{"formula": "Hf2Zr2N3", "sg": "R3m", "xc": "MACE-MPA-0 (machine-learned potential)", "formation energy [eV atom⁻¹]": -1.52}